First-principles data

HSE06 gives a substitutional antimony impurity at the barium site in rhombohedral BaTiO₃ (R3m) (chemical potentials referenced to the elemental phases) (remark: not checked against measurements) a formation energy ΔE_f with the Fermi level at the center of the bandgap of 4.30 eV, a stable charge state q at midgap E_F of 1 e, a defect formation energy at the valence band maximum (q = +3) of 0.10 eV and a defect formation energy at the valence band maximum (q = +1) of 2.22 eV. HSE06 gives a titanium interstitial in C-type Sc₂O₃ (chemical potentials referenced to the elemental phases) (remark: a lower state may be missing; a hybrid suits this metal reservoir poorly; not checked against measurements) a formation energy ΔE_f with the Fermi level at the center of the bandgap of 0.04 eV, a stable charge state q at midgap E_F of 3 e, a defect formation energy at the valence band maximum (q = +4) of -11.01 eV, a defect formation energy at the valence band maximum (q = +3) of -8.53 eV, a defect formation energy at the valence band maximum (q = +2) of -5.40 eV and a defect formation energy at the valence band maximum (q = +1) of -1.09 eV. HSE06 predicts that Br on P's site in InAl3P4 (P-43m) (an ordered alloy, with the pure elements as reservoirs) (remark: not checked against measurements) has a formation energy ΔE_f with the Fermi level at the center of the bandgap of 1.19 eV, a stable charge state q at midgap E_F of 2 e, a defect formation energy at the valence band maximum (q = +2) of -1.21 eV, a defect formation energy at the valence band maximum (q = +1) of 0.70 eV and a defect formation energy at the valence band maximum (q = 0) of 2.69 eV. r²SCAN with HSE06 band edges predicts that a substitutional scandium impurity at the zinc site in inverse spinel Zn₂SnO₄ (P4₁22) (site 4a, first shell 6 × O at 2.13 Å on average, μ_i = μ_i(elemental)) (remark: not checked against measurements) has a formation energy ΔE_f with the Fermi level at the center of the bandgap of -5.99 eV and a stable charge state q at midgap E_F of 1 e. HSE06 gives a cobalt interstitial in C-type Y₂O₃ (chemical potentials referenced to the elemental phases) (remark: a lower state may be missing; a hybrid suits this metal reservoir poorly; not checked against measurements) a formation energy ΔE_f with the Fermi level at the center of the bandgap of 1.45 eV, a stable charge state q at midgap E_F of 1 e, a defect formation energy at the valence band maximum (q = +4) of -4.91 eV, a defect formation energy at the valence band maximum (q = +3) of -4.84 eV, a defect formation energy at the valence band maximum (q = +2) of -4.18 eV and a defect formation energy at the valence band maximum (q = +1) of -1.38 eV. rev-vdW-DF2 with HSE06 band edges gives a substitutional phosphorus impurity at the oxygen site in β-Ga₂O₃ (C2/m) (4i Wyckoff site, 3 Ga neighbours, mean distance 1.87 Å, chemical potentials set to the elemental phases) (remark: an unsure finite-size correction; not checked against measurements) a formation energy ΔE_f with the Fermi level at the center of the bandgap of 4.35 eV and a stable charge state q at midgap E_F of 5 e. rev-vdW-DF2 with HSE06 band edges predicts that a substitutional palladium impurity at the tantalum site in B-Ta₂O₅ (C2/c) (chemical potentials referenced to the elemental phases) (remark: not checked against measurements) has a formation energy ΔE_f with the Fermi level at the center of the bandgap of 9.66 eV and a stable charge state q at midgap E_F of -1 e. rev-vdW-DF2 with HSE06 band edges gives a substitutional molybdenum impurity at the gallium site in GaAlSb₂ (P4̄m2) (ordered compound, μ_i set to the pure elements) (remark: not checked against measurements) a formation energy ΔE_f with the Fermi level at the center of the bandgap of 3.26 eV and a stable charge state q at midgap E_F of 1 e. r²SCAN with HSE06 band edges predicts that Se on P's site in Ga3AlP4 (P-43m) (an ordered alloy, with the pure elements as reservoirs) (remark: not checked against measurements) has a formation energy ΔE_f with the Fermi level at the center of the bandgap of 0.00 eV and a stable charge state q at midgap E_F of 1 e. rev-vdW-DF2 with HSE06 band edges gives a substitutional nitrogen impurity at the phosphorus site in GaAl₃P₄ (P4̄3m) (ordered compound, μ_i set to the pure elements) (remark: not checked against measurements) a formation energy ΔE_f with the Fermi level at the center of the bandgap of -0.08 eV and a stable charge state q at midgap E_F of 0.00 e. rev-vdW-DF2 with HSE06 band edges gives a substitutional silver impurity at the magnesium site in MgZn₃Se₄ (P4̄3m) (ordered compound, μ_i set to the pure elements) (remark: not checked against measurements) a formation energy ΔE_f with the Fermi level at the center of the bandgap of 2.90 eV and a stable charge state q at midgap E_F of -1 e. rev-vdW-DF2 with HSE06 band edges gives Ta on Si's site in Si2CN4 (Aea2) (with the pure elements as reservoirs) (remark: not checked against measurements) a formation energy ΔE_f with the Fermi level at the center of the bandgap of 2.14 eV and a stable charge state q at midgap E_F of 1 e. r²SCAN with HSE06 band edges gives a substitutional barium impurity at the titanium site in cubic SrTiO₃ (chemical potentials referenced to the elemental phases) (remark: not converged with the cell's size; not checked against measurements) a formation energy ΔE_f with the Fermi level at the center of the bandgap of 9.28 eV and a stable charge state q at midgap E_F of -2 e. HSE06 predicts that a substitutional rhodium impurity at the dysprosium site in C-type Dy₂O₃ (site 8a, first shell 6 × O at 2.28 Å on average, μ_i = μ_i(elemental)) (remark: a hybrid suits this metal reservoir poorly; the guest's 4f shell is frozen; not checked against measurements) has a formation energy ΔE_f with the Fermi level at the center of the bandgap of 7.42 eV, a stable charge state q at midgap E_F of 0.00 e, a defect formation energy at the valence band maximum (q = +2) of 4.74 eV, a defect formation energy at the valence band maximum (q = +1) of 5.63 eV, a defect formation energy at the valence band maximum (q = 0) of 7.42 eV and a defect formation energy at the valence band maximum (q = -1) of 11.29 eV. HSE06 predicts that a substitutional tin impurity at the lanthanum site in cubic La₂O₃ (site 8a, first shell 6 × O at 2.45 Å on average, μ_i = μ_i(elemental)) (remark: a hybrid suits this metal reservoir poorly; not checked against measurements) has a formation energy ΔE_f with the Fermi level at the center of the bandgap of 5.37 eV, a stable charge state q at midgap E_F of 1 e, a defect formation energy at the valence band maximum (q = +1) of 2.90 eV, a defect formation energy at the valence band maximum (q = -1) of 9.34 eV and a defect formation energy at the valence band maximum (q = -3) of 18.49 eV. HSE06 predicts that a substitutional hafnium impurity at the silicon site in zircon (ZrSiO₄) (chemical potentials referenced to the elemental phases) (remark: a hybrid suits this metal reservoir poorly; not checked against measurements) has a formation energy ΔE_f with the Fermi level at the center of the bandgap of 0.78 eV, a stable charge state q at midgap E_F of 0.00 e and a defect formation energy at the valence band maximum (q = 0) of 0.78 eV. rev-vdW-DF2 with HSE06 band edges gives a substitutional oxygen impurity at the selenium site in MgZnSe₂ (P4̄m2) (ordered compound, μ_i set to the pure elements) (remark: not checked against measurements) a formation energy ΔE_f with the Fermi level at the center of the bandgap of -1.67 eV and a stable charge state q at midgap E_F of 0.00 e. rev-vdW-DF2 with HSE06 band edges predicts that a substitutional lithium impurity at the arsenic site in monoclinic As₂Se₃ (P2₁/c) (4e site, 3 × Se at avg. 2.42 Å, all Δμ = 0 vs. the pure elements) (remark: not checked against measurements) has a formation energy ΔE_f with the Fermi level at the center of the bandgap of -0.62 eV and a stable charge state q at midgap E_F of 0.00 e. rev-vdW-DF2 with HSE06 band edges predicts that a substitutional silicon impurity at the selenium site in Ge₄Se₃S (P1̄) (ordered alloy, site 2i, nearest neighbors Ge ×3, mean distance 2.57 Å, μ set to pure-element values) (remark: not checked against measurements) has a formation energy ΔE_f with the Fermi level at the center of the bandgap of 2.25 eV and a stable charge state q at midgap E_F of -2 e. rev-vdW-DF2 with HSE06 band edges predicts that a substitutional bromine impurity at the oxygen site in MgZnO₂ (Pmc2₁) (ordered alloy, 2a site coordinated by 2 Mg and 2 Zn at an average distance of 1.98 Å, chemical potentials set to those of the pure elements) (remark: not converged with the cell's size; not checked against measurements) has a formation energy ΔE_f with the Fermi level at the center of the bandgap of 2.45 eV and a stable charge state q at midgap E_F of 1 e. r²SCAN with HSE06 band edges predicts that a manganese interstitial in AlAs (chemical potentials referenced to the elemental phases) (remark: a lower state may be missing; not checked against measurements) has a formation energy ΔE_f with the Fermi level at the center of the bandgap of 1.46 eV and a stable charge state q at midgap E_F of 2 e. rev-vdW-DF2 with HSE06 band edges predicts that a substitutional sodium impurity at the bismuth site in rhombohedral Bi₂Te₃ (chemical potentials referenced to the elemental phases) (remark: not checked against measurements) has a formation energy ΔE_f with the Fermi level at the center of the bandgap of -0.50 eV and a stable charge state q at midgap E_F of -2 e. rev-vdW-DF2 with HSE06 band edges gives a substitutional potassium impurity at the gallium site in GaAl₇N₈ (Cm) (ordered compound, μ_i set to the pure elements) (remark: not converged with the cell's size; not checked against measurements) a formation energy ΔE_f with the Fermi level at the center of the bandgap of 6.26 eV and a stable charge state q at midgap E_F of -2 e. r²SCAN+rVV10 with HSE06 band edges gives a platinum interstitial in wurtzite CdS (P6₃mc) (chemical potentials referenced to the elemental phases) (remark: a lower state may be missing; not checked against measurements) a formation energy ΔE_f with the Fermi level at the center of the bandgap of 1.84 eV and a stable charge state q at midgap E_F of 0.00 e. rev-vdW-DF2 with HSE06 band edges predicts that a substitutional germanium impurity at the bismuth site in BiSbTe₃ (P2/m) (ordered compound, μ_i set to the pure elements) (remark: an unsure finite-size correction; not checked against measurements) has a formation energy ΔE_f with the Fermi level at the center of the bandgap of 0.21 eV and a stable charge state q at midgap E_F of -1 e. rev-vdW-DF2 with HSE06 band edges predicts that a chromium interstitial in HfZrO₄ (P2₁) (ordered compound, μ_i set to the pure elements) (remark: a lower state may be missing; not checked against measurements) has a formation energy ΔE_f with the Fermi level at the center of the bandgap of 2.48 eV and a stable charge state q at midgap E_F of 3 e. rev-vdW-DF2 with HSE06 band edges gives a substitutional erbium impurity at the tellurium site in paratellurite (TeO₂) (chemical potentials referenced to the elemental phases) (remark: not converged with the cell's size; the guest's 4f shell is frozen; not checked against measurements) a formation energy ΔE_f with the Fermi level at the center of the bandgap of -6.45 eV and a stable charge state q at midgap E_F of -1 e. r²SCAN with HSE06 band edges gives a nickel interstitial in Al₇BN₈ (Cm) (ordered compound, μ_i set to the pure elements) (remark: a lower state may be missing; not checked against measurements) a formation energy ΔE_f with the Fermi level at the center of the bandgap of 2.26 eV and a stable charge state q at midgap E_F of 0.00 e. r²SCAN with HSE06 band edges gives a substitutional palladium impurity at the aluminum site in luzonite Ga₃AlAs₄ (ordered compound, μ_i set to the pure elements) (remark: not checked against measurements) a formation energy ΔE_f with the Fermi level at the center of the bandgap of 2.37 eV and a stable charge state q at midgap E_F of -1 e. rev-vdW-DF2 with HSE06 band edges gives a substitutional molybdenum impurity at the antimony site in stibnite Sb₂S₃ (4c Wyckoff site, 5 S neighbors at an average of 2.70 Å, chemical potentials referenced to the elemental phases (Δμ_i = 0)) (remark: not checked against measurements) a formation energy ΔE_f with the Fermi level at the center of the bandgap of 0.55 eV and a stable charge state q at midgap E_F of 1 e. rev-vdW-DF2 with HSE06 band edges gives a substitutional lithium impurity at the indium site in InN (chemical potentials referenced to the elemental phases) (remark: an unsure finite-size correction; not checked against measurements) a formation energy ΔE_f with the Fermi level at the center of the bandgap of 1.28 eV and a stable charge state q at midgap E_F of 2 e. rev-vdW-DF2 with HSE06 band edges gives P on S's site in galena (PbS) (Fm-3m) (with the pure elements as reservoirs) (remark: not checked against measurements) a formation energy ΔE_f with the Fermi level at the center of the bandgap of 1.40 eV and a stable charge state q at midgap E_F of -1 e.